Calculated properties

| Formula | System | Functional | Remark | Bader charge of the reacting Ge atom at the transition state [e] | Bader charge of the reacting N atom at the transition state [e] | Bader charge of the reacting O atom at the transition state [e] | Bader charge of the reacting H atom at the transition state [e] |
|---|---|---|---|---|---|---|---|
| β-Si3N4(0001) slab capped with 6.0 NH2/nm² and 6.0 NH/nm² | etch step (*N)2(*NH)GeF + H2O(g) → (*N)2GeF(OH)···*NH2 (H2O adding across the Ge-N back bond (to *NH); Ge in place of the reacting Si atom), computational cell spanning 1.50 nm² in the surface plane | r2SCAN+rVV10 | charges from the smooth valence density | 2.31 | -1.77 | -1.29 | 0.57 |